DFT results

With r2SCAN+D4, we obtain for delafossite copper tantalum nitride in No. 166 a density ρ of 9.21 g/cc and an E_compound − E_competing phases of 152 meV per atom.
Calculations on strontium metasilicate in No. 2 with DFT-r2SCAN yield a density ρ of 3.84 g/cc, an E_compound − E_competing phases of 16 meV per atom and a crystal binding energy relative to isolated atoms of 6.25 eV/atom. In the lab, SrSiO3 (monoclinic, C2/c) shows a density of 3.65 g/cm³.
Calculations on BaSi3P2Se4 in No. 5 with DFT-r2SCAN yield a density ρ of 3.95 g/cc, an E_compound − E_competing phases of 32 meV per atom and a crystal binding energy relative to isolated atoms of 4.08 eV/atom.
Calculations on BaZnSb2 in No. 139 with DFT-PBE yield a density ρ of 6.05 g/cc, an E_compound − E_competing phases of 6 meV per atom, a crystal binding energy relative to isolated atoms of 2.71 eV/atom and a density of states at the Fermi level of 0.18 per eV per atom. Experimentally, BaZnSb2 (I4/mmm) has a density of 6.12 g/cm³ (SrZnBi2 type, single crystal, X-ray density, X-ray diffraction).